First-principles data

B2LuOs3 (P6/mmm, No. 191); DFT (r2SCAN); orbital-resolved DOS at EF for Lu 5d (eV⁻¹ per Lu atom) 0.15; orbital-resolved DOS at EF for Lu 4f (eV⁻¹ per Lu atom) 0.006; orbital-resolved DOS at EF for Os 5d (eV⁻¹ per Os atom) 0.74; orbital-resolved DOS at EF for B 2p (eV⁻¹ per B atom) 0.10
Ba2O4Pt (I4/mmm, No. 139); DFT (r2SCAN); reflectivity (450 nm) 10 %; reflectivity (550 nm) 32 %; reflectivity (633 nm) 24 %; reflectivity (650 nm) 23 %
Au2Ca3La2 (C2/m, No. 12); DFT (r2SCAN); orbital-resolved DOS at EF for Ca 3d (eV⁻¹ per Ca atom) 0.44; orbital-resolved DOS at EF for La 5d (eV⁻¹ per La atom) 1.19; orbital-resolved DOS at EF for La 4f (eV⁻¹ per La atom) 0.091; orbital-resolved DOS at EF for Au 5d (eV⁻¹ per Au atom) 0.039
As2CoSrV (I-4m2, No. 119); DFT (r2SCAN); electron occupation of the 3d subshell per vanadium atom 4.0; normalized first moment of the occupied V 3d projected density of states about EF -1.96 eV; electron occupation of the 3d subshell per cobalt atom 7.8; normalized first moment of the occupied Co 3d projected density of states about EF -2.33 eV; electron occupation of the 4s subshell per arsenic atom 1.7; normalized first moment of the occupied As 4s projected density of states about EF -11.44 eV